DFT results

According to LDA, CaAgGaTe3 [#8] has a ΔEf of -0.57 eV per atom.
According to PBEsol, Y5B [#166] has a ΔEf of 0.05 eV per atom.
At the PBEsol level, Ba2SrZrAl2O9 [#164] shows a ΔEf of -2.88 eV per atom.
At the PBEsol level, In4As3Sb [#156] shows a ΔEf of -0.14 eV per atom.
According to mBEEF, Zr3Ti3Zn2Si [#189] (remark: doubtful: it relaxed to a cell whose proportions differ from the given one's by over 8%) has a ΔEf of -0.34 eV per atom.
At the r2SCAN level, SrCuIn2Sn [#107] shows a ΔEf of -0.42 eV per atom.
At the MACE-MPA-0 (machine-learned potential) level, BeCu2GeTe4 [#121] shows a ΔEf of -0.17 eV per atom.
At the optB88-vdW level, Al2Ga2NAs3 [#25] shows a ΔEf of -0.45 eV per atom.
According to r2SCAN, YSc3C2Se2 [P3m1] has a ΔEf of -1.41 eV per atom.
At the HSE06 level, Mg2Zn3Al [#166] shows a ΔEf of -0.07 eV per atom.
At the TM level, L12 Ti3Al (remark: doubtful: it includes the strain energy of another functional's geometry) shows a ΔEf of -0.27 eV per atom. Experimentally, Ti3Al (ε) has a formation enthalpy of -110 kJ/mol, or -0.286 eV/atom.
At the r2SCAN level, corundum-type In2O3 [R-3c] shows a ΔEf of -1.83 eV per atom. In the lab, In2O3 (R-3c) shows a formation enthalpy of -925.92 kJ/mol (α, 298 K).
At the HSE06 level, FePtPdNi5 [#123] shows a ΔEf of -0.17 eV per atom.
According to r2SCAN, LaAgSb [#109] has a ΔEf of -0.84 eV per atom.
According to r2SCAN+D4, Li2AlBSe4 [#82] has a ΔEf of -0.94 eV per atom.
At the RPA@r2SCAN level, AuCoO2 [R-3m] shows a ΔEf of -0.81 eV per atom.